DFT results

## SrAgSi [No. 194], gallium substituting for silicon (GaSi), 1 in 8
r2SCAN+D3(BJ)-ATM results
density of states within about 0.4 eV of the Fermi energy: 0.677 states/eV per atom

## Ga7P2As2Sb3 [P1], Zn substituting for Ga (next to 4 Sb), 1 in 14
PET-OMat-S+D3(BJ) (machine-learned potential) results
ΔE_sub: 0.39 eV